{"formula": "Sr4AgCu3", "sg": "No. 25", "case": "uniaxial ε_[100] = +1%, ε⊥ = 0", "xc": "BEEF-vdW", "calculated band gap [eV]": 0.0}
{"formula": "Ba4ZnAg2Al", "sg": "No. 8", "xc": "DFT (PBEsol)", "calculated band gap [eV]": 0.0}
{"formula": "W3MoO12", "sg": "No. 107", "case": "uniaxial strain ∥ [100]: -2.4%", "xc": "HSE06 hybrid DFT", "calculated band gap [eV]": 1.5}
{"formula": "NaClF", "sg": "I4/mmm", "case": "+0.8% biaxial strain in the (110) plane", "xc": "SCAN0", "calculated band gap [eV]": 4.6}